Computed values

According to SG4, Sc2PdCu2 (P4/mbm) has a DOS near E<sub>F</sub> (about ±0.4 eV) of 0.787 states/eV per atom.
At the rev-vdW-DF2 level, the neutral H<sub>i</sub> defect in MnFeAl<sub>12</sub> (Amm2, orthorhombic) (periodic cell with 28 atoms) shows a DOS near E<sub>F</sub> (about ±0.4 eV) of 0.310 states/eV per atom.
At the hybrid DFT (HSE06) level, the neutral V<sub>Bi</sub> defect in Ca<sub>2</sub>GaBi<sub>4</sub> (I4/mmm, tetragonal) (periodic cell with 28 atoms) shows a DOS near E<sub>F</sub> (about ±0.4 eV) of 0.329 states/eV per atom.
At the hybrid DFT (HSE06) level, the Hg<sub>Ga</sub> defect (site 3 of 3) in YCu<sub>6</sub>Ga<sub>6</sub> (C2/m, monoclinic) (substituted fraction x = 1/12) shows a DOS near E<sub>F</sub> (about ±0.4 eV) of 0.215 states/eV per atom.
At the MS-PBEl level, the neutral V<sub>Bi</sub> defect in Ca<sub>4</sub>Bi<sub>2</sub>Sb (I-42d, tetragonal) (periodic cell with 28 atoms) shows a DOS near E<sub>F</sub> (about ±0.4 eV) of 0.362 states/eV per atom.
According to BEEF-vdW, the Pb<sub>Mo</sub> defect (next to 8 Mo) in W<sub>3</sub>Mo<sub>5</sub> (Im-3m, cubic) (substituted fraction x = 1/20) has a DOS near E<sub>F</sub> (about ±0.4 eV) of 0.551 states/eV per atom.
At the HSEsol level, Co<sub>5</sub>Pt<sub>3</sub>Pd<sub>2</sub> (P4/mmm, tetragonal) shows a DOS near E<sub>F</sub> (about ±0.4 eV) of 0.461 states/eV per atom, a spin polarisation of the electronic states near the Fermi level of -51.75 % and a max. atomic spin moment m<sub>s</sub> of 2.401 μ_B.
At the DFT (PBEsol) level, CsCl-type CoSi shows a DOS near E<sub>F</sub> (about ±0.4 eV) of 0.689 states/eV per atom, a spin polarisation of the electronic states near the Fermi level of -36.45 % and a max. atomic spin moment m<sub>s</sub> of 0.502 μ_B.
At the SOGGA level, the Cd<sub>Zn</sub> defect in CoPdZnO<sub>4</sub> (Imma, orthorhombic) (substituted fraction x = 1/4) shows a DOS near E<sub>F</sub> (about ±0.4 eV) of 0.383 states/eV per atom, a spin polarisation of the electronic states near the Fermi level of 0.91 %, a total spin magnetic moment of the cell of 1.964 μ_B and a max. atomic spin moment m<sub>s</sub> of 0.298 μ_B.
At the DFT (PBEsol) level, the Co<sub>Ni</sub> defect (next to 8 Ni and 4 V) in V<sub>4</sub>Ni<sub>5</sub> (I4/mmm, tetragonal) (substituted fraction x = 1/15) shows a DOS near E<sub>F</sub> (about ±0.4 eV) of 1.214 states/eV per atom.
According to DFT (r2SCAN), Cr<sub>2</sub>GaSe<sub>4</sub> (Fd-3m, cubic) has a DOS near E<sub>F</sub> (about ±0.4 eV) of 0.328 states/eV per atom, a spin polarisation of the electronic states near the Fermi level of 67.59 % and a max. atomic spin moment m<sub>s</sub> of 3.326 μ_B.
At the hybrid DFT (HSE06) level, the neutral V<sub>Ge</sub> defect (site 1 of 2) in Mn<sub>2</sub>FeGe<sub>3</sub> (Cmmm, orthorhombic) (periodic cell with 36 atoms) shows a DOS near E<sub>F</sub> (about ±0.4 eV) of 0.345 states/eV per atom, a spin polarisation of the electronic states near the Fermi level of -4.81 % and a max. atomic spin moment m<sub>s</sub> of 3.643 μ_B.
At the DFT (r2SCAN) level, Pt5Se8Te2 (P3m1) shows a DOS near E<sub>F</sub> (about ±0.4 eV) of 0.292 states/eV per atom.
According to vdW-DF2, the neutral V<sub>Ag</sub> defect in SrLa<sub>2</sub>Ag<sub>2</sub>Al<sub>7</sub> (C2/m, monoclinic) (periodic cell with 36 atoms) has a DOS near E<sub>F</sub> (about ±0.4 eV) of 0.472 states/eV per atom.
According to HSE06+D3(BJ), the neutral Zr<sub>Ti</sub> defect in ZrTiTe<sub>4</sub> (P2/m, monoclinic) (periodic cell with 24 atoms) has a DOS near E<sub>F</sub> (about ±0.4 eV) of 0.242 states/eV per atom.
At the EV93 level, the neutral H<sub>i</sub> defect in Mg<sub>14</sub>GaSn (Amm2, orthorhombic) (periodic cell with 32 atoms) shows a DOS near E<sub>F</sub> (about ±0.4 eV) of 0.384 states/eV per atom.
At the HISS level, the Si<sub>C</sub> defect in Mo<sub>5</sub>Ge<sub>3</sub>C (P6<sub>3</sub>/mcm, hexagonal) (substituted fraction x = 1/4) shows a DOS near E<sub>F</sub> (about ±0.4 eV) of 0.496 states/eV per atom.
According to hybrid DFT (HSE06), the Sn<sub>In</sub> defect (next to 4 Ag and 6 Au) in Au<sub>3</sub>Ag<sub>2</sub>In<sub>3</sub> (C2/m, monoclinic) (substituted fraction x = 1/9) has a DOS near E<sub>F</sub> (about ±0.4 eV) of 0.260 states/eV per atom.
At the DFT (r2SCAN) level, the Zr<sub>Nb</sub> defect in HfNb<sub>2</sub>Fe<sub>9</sub> (R-3m, rhombohedral) (substituted fraction x = 1/6) shows a DOS near E<sub>F</sub> (about ±0.4 eV) of 0.677 states/eV per atom, a spin polarisation of the electronic states near the Fermi level of 2.16 %, a total spin magnetic moment of the cell of 55.45 μ_B and a max. atomic spin moment m<sub>s</sub> of 2.608 μ_B.
According to optPBE-vdW, the As<sub>Ga</sub> defect in Mo<sub>2</sub>Ga<sub>2</sub>C (P6<sub>3</sub>/mmc, hexagonal) (substituted fraction x = 1/16) has a DOS near E<sub>F</sub> (about ±0.4 eV) of 0.429 states/eV per atom.
At the DFT (PBEsol) level, the N<sub>C</sub> defect (next to 6 Zr) in ZrTaCSn (P-3m1, trigonal) (substituted fraction x = 1/8) shows a DOS near E<sub>F</sub> (about ±0.4 eV) of 0.402 states/eV per atom.
At the DFT (LDA) level, Sr<sub>4</sub>MoAlO<sub>8</sub> (Cmmm, orthorhombic) shows a DOS near E<sub>F</sub> (about ±0.4 eV) of 0.370 states/eV per atom and a spin polarisation of the electronic states near the Fermi level of 35.16 %.
At the MS-B86bl level, As<sub>3</sub>Se<sub>2</sub> (C2/m, monoclinic) shows a DOS near E<sub>F</sub> (about ±0.4 eV) of 0.382 states/eV per atom.
According to DFT (r2SCAN), SrRhCoO6 (P312) has a DOS near E<sub>F</sub> (about ±0.4 eV) of 0.392 states/eV per atom, a spin polarisation of the electronic states near the Fermi level of -74.53 % and a max. atomic spin moment m<sub>s</sub> of 1.047 μ_B.